DFT results

RuH2(PF3)3 adsorbed on CO-precovered Ru(0001) with 5.7 CO per nm², in-plane cell area 1.59 nm² | RPBE//rev-vdW-DF2 (remark: the same calculation in rev-vdW-DF2 missed its lab check on clean surfaces; an adsorbed state may be short-lived) | change in adsorption energy from the clean surface (positive if weaker): 1.18 eV